Calculated properties

With the study of adsorption in HSE06 (starting from r²SCAN's structures), we obtain for the MgHgSn$_{2}$P$_{4}$ (100) surface in No. 82 a CO adsorption energy (HSE06) of -0.31 eV. Calculations on the (10-10) surface of GdAgGe in P-62m with DFT-r2SCAN yield an E$_{surf}$ of 1.37 J m⁻². Calculations on Li$_{5}$TaO$_{5}$ in No. 12 with DFT-HSE06 yield a computed E$_{g}$ of 5.40 eV. With DFT-PBEsol, we obtain for the Sr$_{3}$Au$_{4}$Al$_{4}$ (111) surface in No. 217 an E$_{surf}$ of 0.93 J m⁻². Calculations on NbFeB in P-62m with DFT-r2SCAN yield a bulk modulus B$_{0}$ of 238 GPa. Calculations on the Be interstitial in Cd$_{5}$ZnO$_{6}$ in No. 12 with DFT-r2SCAN (remark: may include the filling of a band) yield a Be binding energy (one added atom) of 1.09 eV. Calculations on the H interstitial in PON in No. 24 with the study of a defect in HSE06 (with r²SCAN's lattice and size correction) yield an acceptor transition level of the defect above the valence band maximum (HSE06) of 3.61 eV, a distance of the deepest charge transition level from the closer band edge, calculated with HSE06 of 3.17 eV, an interstitial H donor level below the CBM (HSE06) of 3.17 eV and a HSE06 formation energy of H_i⁺ at the VBM (H$_{2}$ gas reference) of -1.47 eV. With DFT-r2SCAN, we obtain for HfZr9In2 in P4/mmm an atomic volume of 22.7 Å^3/atom. With DFT-r2SCAN, we obtain for LaNiZn in No. 62 a bulk modulus B$_{0}$ of 72 GPa. Calculations on Sr$_{4}$CaAu$_{2}$O$_{8}$ in No. 139 with DFT-r2SCAN yield an atomic volume of 14.6 Å^3/atom. With DFT-HSE06, we obtain for Gd$_{3}$BiTa$_{12}$O$_{36}$ in No. 8 a computed E$_{g}$ of 4.51 eV. Calculations on the Nb$_{3}$AsTe$_{3}$ (10$\bar{1}$0) surface in No. 176 with DFT-PBEsol yield an E$_{surf}$ of 0.88 J m⁻². With band alignment in G0W0 (on r²SCAN's bands), we obtain for the LiBC (0001) surface in No. 194 (atoms: as cut) an IP (G0W0) of 3.51 eV and an electron affinity from one-shot GW of 1.80 eV. With r²SCAN+rVV10, we obtain for the (010) surface of CaPb2O2Br2 in C2/m (atoms: as cut) a depth of the valence band maximum below the vacuum level in semilocal DFT of 7.15 eV and a depth of the conduction band minimum below the vacuum level in semilocal DFT of 4.40 eV. Calculations on Fe$_{2}$TiSi in No. 225 with fully quasi-harmonic phonons in HSE06 (with r²SCAN's k-mesh correction) yield an α$_{V}$/3 (300 K, full QHA, HSE06) of 6.2 ×10⁻⁶ K⁻¹. Calculations on the (001) surface of Ti8N5 in P-4m2 with DFT-r2SCAN yield a r2SCAN molecular adsorption energy of NH$_{3}$ of -0.83 eV. With DFT-r2SCAN, we obtain for NbNi$_{15}$Si$_{24}$ in No. 156 a total magnetic moment per atom of 0.00 Bohr magnetons per atom. With DFT-r2SCAN, we obtain for Fe as a dilute alloying solute in Zr$_{3}$Si$_{2}$ in No. 127 a ΔH$_{sol}$(Fe) of 0.87 eV, a heat of solution of iron at its solubility limit of 1.02 eV and a ΔV per Fe atom of -9.2 Å3. Calculations on HfZr$_{3}$BN$_{3}$ in No. 221 with DFT-r2SCAN yield a theoretical density of 8.39 g/cm3, a decomposition energy (negative if stable) of 46 meV per atom, an E$_{coh}$ of 7.15 eV/atom and a density of states at the Fermi level of 0.29 per eV per atom. Calculations on the (10-12) surface of Hf2TaC3 in P-3m1 with DFT-r2SCAN (remark: on (10−12), O next to Hf, H to C) yield a dissociative chemisorption energy of H$_{2}$O with fragments on neighbouring sites at the r²SCAN level of -1.21 eV. Calculations on the (0 1 0) surface plane of monoclinic Cu₂MgSiTe₃Se in Cm with r²SCAN+rVV10 yield an E$_{surf}$ of 0.66 J m⁻². With r²SCAN+U, we obtain for NaCu(SO$_{4}$)F in No. 15 a bulk modulus B$_{0}$ of 58 GPa. With RPBE, we obtain for LaIr4Ge6 in I-42m (remark: −0.33 eV on another face) a *OH adsorption energy ΔE from RPBE of -0.89 eV. Calculations on MgCd$_{2}$Te$_{2}$S in No. 44 with r²SCAN+rVV10 yield a total magnetic moment per atom of 0.00 Bohr magnetons per atom.